First-principles data

Crystal; Symmetry; Case; Functional; Remark; Result
monoclinic In3Se4; C2/m; -; r2SCAN meta-GGA; -; average DOS within approximately ±0.2 eV of the Fermi level 0.175 states/eV per atom
cubic IrSn2; Fm-3m; (311) face, 9.6-Å-thick slab; HSE06 hybrid DFT; -; average DOS within approximately ±0.2 eV of the Fermi level 0.457 states/eV per atom
tetragonal NiCu3; P4/mmm; (110) face, 3.5-Å-thick slab; HISS; doubtful; average DOS within approximately ±0.2 eV of the Fermi level 0.251 states/eV per atom
tetragonal RhNi3; I4/mmm; (100) face, 5.3-Å-thick slab; r2SCAN meta-GGA; -; "average DOS within approximately ±0.2 eV of the Fermi level 1.321 states/eV per atom; spin polarization near the Fermi level -72.33 %; maximum atom-resolved spin moment 1.072 Bohr magnetons"